Compound; Symmetry; Method; Calculated min. direct gap [eV]
ordered MgSnSb0.5P1.5; C2, #5; HSE06; 1.54